- Al₂ScLa [P4/mmm], Zn_{Al}, 12.5% Zn: MS-PBEl density of states within about 0.4 eV of the Fermi energy 0.568 states/eV per atom
- HfLiScSe₄ [Imma]: HSE06 calculated E_gap 1.61 eV
- GaTa₂C MAX phase, Al_{Ta}, 1 in 16: vdW-DF3-opt2 density of states within about 0.4 eV of the Fermi energy 0.347 states/eV per atom
- In₃RhIr₂Mg₃ [P-62m], (10-10)-oriented surface, 13.2 Å film: LDA density of states within about 0.2 eV of the Fermi energy 0.452 states/eV per atom